First-principles data

Compound & Space group & System & Functional & Remark & Result \\
\hline
HfMoCN & P31m, No. 157 & - & HSEsol & - & N(E) within ~0.4 eV of E$_F$ 0.330 states/eV per atom \\
TaW$_3$Mo$_4$ & Pmmm, No. 47 & neutral Ta-site vacancy (VTa), 32-atom simulation cell & r2SCAN+SOC & - & N(E) within ~0.4 eV of E$_F$ 0.535 states/eV per atom \\
TaTiMo$_2$Al$_{12}$ & I4/mmm, No. 139 & neutral Mo-site vacancy (VMo), 32-atom simulation cell & GGA-PBEsol & - & N(E) within ~0.4 eV of E$_F$ 0.307 states/eV per atom \\
LaPt$_3$Cu$_2$ & P6/mmm, No. 191 & - & r2SCAN+SOC & - & N(E) within ~0.4 eV of E$_F$ 0.487 states/eV per atom \\
Mg2Ir5ZnB2 & P4/mbm & - & HSE & doubtful & N(E) within ~0.4 eV of E$_F$ 0.230 states/eV per atom \\
Ca$_3$Mg$_2$Al & P2/m, No. 10 & neutral Mg antisite on the Al site (MgAl), 48-atom simulation cell & rev-vdW-DF2 & - & N(E) within ~0.4 eV of E$_F$ 0.657 states/eV per atom \\
Pd9SnPb2 & P-3m1 & - & SCAN+rVV10 & - & N(E) within ~0.4 eV of E$_F$ 0.447 states/eV per atom; enthalpy of mixing ΔH$_{mix}$ from the Pm$\bar{3}$m end members Pd$_3$Sn and Pd$_3$Pb 1.761 meV atom⁻¹ \\
Ti$_3$Ag$_3$S$_8$ & R$\bar{3}$m, No. 166 & Sn substitutional on Ti (SnTi), substitution level 1/6 & rev-vdW-DF2 & - & N(E) within ~0.4 eV of E$_F$ 0.350 states/eV per atom \\